## Ti-adsorbed bcc Mo(110), 1 Ti atom per simulation cell, surface unit cell of area 112 Å²
r2SCAN meta-GGA results
mean interatomic distance of bonded Mo–Ti pairs linking added atoms and substrate: 2.67 angstrom